{"formula": "Hf0.5Zr0.5O2 (polar orthorhombic Pca2₁) doped with Lu on 6.25% of the cation sublattice and charge-balanced by vacancies on 1.56% of O sites", "case": "(001)-oriented film, ε = +2% (biaxial), one Hf15Zr15Lu2O63 special quasirandom structure, monodomain, x1 along the long cell axis, x3 along P referenced to fluorite", "xc": "PBEsol", "remark": "not checked against measurements", "piezoelectric stress constant e33 [C/m²]": -1.85, "piezoelectric stress constant e31 [C/m²]": -2.48, "piezoelectric stress constant e32 [C/m²]": -1.73, "piezoelectric stress constant e15 [C/m²]": -0.49, "piezoelectric stress constant e24 [C/m²]": 0.51}
{"formula": "HfO2 (polar orthorhombic Pca2₁) doped with Gd on 6.25% of the cation sublattice and charge-balanced by vacancies on 1.56% of O sites", "case": "(001)-oriented film, ε = +1% (biaxial), one Hf30Gd2O63 special quasirandom structure, monodomain, x1 along the long cell axis, x3 along P referenced to fluorite", "xc": "LDA", "remark": "not checked against measurements", "piezoelectric stress constant e33 [C/m²]": -1.70, "piezoelectric stress constant e31 [C/m²]": -1.48, "piezoelectric stress constant e32 [C/m²]": -1.40, "piezoelectric stress constant e15 [C/m²]": -0.24, "piezoelectric stress constant e24 [C/m²]": 0.61}
{"formula": "Mg/Ti co-substituted wurtzite AlN with cation-site fractions of 16.7% Mg and 16.7% Ti", "case": "(0001) film, εxx = εyy = -1%, single SQS cell (Al32Mg8Ti8N48), single ferroelectric domain", "xc": "r2SCAN+rVV10", "remark": "not checked against measurements", "piezoelectric stress constant e33 [C/m²]": 1.60, "piezoelectric stress constant e31 [C/m²]": -0.64, "piezoelectric stress constant e15 [C/m²]": -0.30, "effective thin-film piezoelectric coefficient e31,f [C/m²]": -1.31}
{"formula": "ZrO2 (polar orthorhombic Pca2₁) doped with Cr on 12.5% of the cation sublattice and charge-balanced by vacancies on 3.12% of O sites", "case": "stress-free, one Zr28Cr4O62 SQS, monodomain, 1 = long axis, 3 = polarization direction with fluorite as the nonpolar reference", "xc": "r2SCAN", "remark": "not checked against measurements", "piezoelectric stress constant e33 [C/m²]": -1.02, "piezoelectric stress constant e31 [C/m²]": -1.06, "piezoelectric stress constant e32 [C/m²]": -1.33, "piezoelectric stress constant e15 [C/m²]": -0.11, "piezoelectric stress constant e24 [C/m²]": 0.62}
{"formula": "polar orthorhombic (Pca21) HfO2 with Ce on 6.25% of the cation sites", "case": "(111) film at -1% biaxial strain, one quasi-random Hf30Ce2O64 cell, single domain, axis 1 the long one and 3 along the polarization as counted from fluorite", "xc": "PBEsol", "remark": "not checked against measurements", "piezoelectric stress constant e33 [C/m²]": -1.51, "piezoelectric stress constant e31 [C/m²]": -1.29, "piezoelectric stress constant e32 [C/m²]": -1.40, "piezoelectric stress constant e15 [C/m²]": -0.13, "piezoelectric stress constant e24 [C/m²]": 0.71}
{"formula": "HfO2 (polar orthorhombic Pca2₁) doped with Cr on 6.25% of the cation sublattice and charge-balanced by vacancies on 1.56% of O sites", "case": "stress-free, one Hf30Cr2O63 SQS, monodomain, 1 = long axis, 3 = polarization direction with fluorite as the nonpolar reference", "xc": "LDA", "remark": "not checked against measurements", "piezoelectric stress constant e33 [C/m²]": -1.49, "piezoelectric stress constant e31 [C/m²]": -1.03, "piezoelectric stress constant e32 [C/m²]": -1.18, "piezoelectric stress constant e15 [C/m²]": -0.12, "piezoelectric stress constant e24 [C/m²]": 0.63}
{"formula": "Ga/Lu co-substituted wurtzite AlN with cation-site fractions of 4.17% Ga and 4.17% Lu", "case": "zero stress, single Al44Ga2Lu2N48 SQS, monodomain state", "xc": "HSE06", "remark": "not checked against measurements", "piezoelectric stress constant e33 [C/m²]": 1.56, "piezoelectric stress constant e31 [C/m²]": -0.61, "piezoelectric stress constant e15 [C/m²]": -0.33, "effective thin-film piezoelectric coefficient e31,f [C/m²]": -1.11}
{"formula": "wurtzite GaN with Li on 4.17% of the cation sites and P on 4.17% of the cation sites", "case": "stress-free, one quasi-random Ga44Li2P2N48 cell, single domain", "xc": "r2SCAN", "remark": "not checked against measurements", "piezoelectric stress constant e33 [C/m²]": 0.70, "piezoelectric stress constant e31 [C/m²]": -0.39, "piezoelectric stress constant e15 [C/m²]": -0.27, "effective thin-film piezoelectric coefficient e31,f [C/m²]": -0.56}
{"formula": "HfO2 (polar orthorhombic Pca2₁) doped with Ba on 3.12% of the cation sublattice and charge-balanced by vacancies on 1.56% of O sites", "case": "(001)-oriented film, ε = +3% (biaxial), one Hf31BaO63 special quasirandom structure, monodomain, x1 along the long cell axis, x3 along P referenced to fluorite", "xc": "r2SCAN+rVV10", "remark": "not checked against measurements", "piezoelectric stress constant e33 [C/m²]": -3.12, "piezoelectric stress constant e31 [C/m²]": -5.51, "piezoelectric stress constant e32 [C/m²]": -3.01, "piezoelectric stress constant e15 [C/m²]": -0.94, "piezoelectric stress constant e24 [C/m²]": 0.05}
{"formula": "HfO2 in the polar orthorhombic Pca2_1 structure with Y replacing 6.25% and Sc replacing 6.25% of the cations, charge-balanced by vacancies on 3.12% of the O sites", "case": "stress-free, one Hf28Y2Sc2O62 SQS, monodomain, 1 = long axis, 3 = polarization direction with fluorite as the nonpolar reference", "xc": "HSE06", "remark": "not checked against measurements", "piezoelectric stress constant e33 [C/m²]": -0.93, "piezoelectric stress constant e31 [C/m²]": -1.15, "piezoelectric stress constant e32 [C/m²]": -1.15, "piezoelectric stress constant e15 [C/m²]": -0.11, "piezoelectric stress constant e24 [C/m²]": 0.51}
{"formula": "beryllium-doped wurtzite ZnO (25% of cation sites)", "case": "(0001) film, εxx = εyy = +2%, single SQS cell (Zn36Be12O48), single ferroelectric domain", "xc": "PBEsol", "remark": "not checked against measurements", "piezoelectric stress constant e33 [C/m²]": 1.44, "piezoelectric stress constant e31 [C/m²]": -0.39, "piezoelectric stress constant e15 [C/m²]": -0.31, "effective thin-film piezoelectric coefficient e31,f [C/m²]": -1.09}
{"formula": "lanthanum-doped wurtzite Al0.67Sc0.33N (4.17% of cation sites)", "case": "zero stress, single Al30Sc16La2N48 SQS, monodomain state", "xc": "r2SCAN", "remark": "not checked against measurements", "piezoelectric stress constant e33 [C/m²]": 2.38, "piezoelectric stress constant e31 [C/m²]": -0.66, "piezoelectric stress constant e15 [C/m²]": -0.32, "effective thin-film piezoelectric coefficient e31,f [C/m²]": -2.08}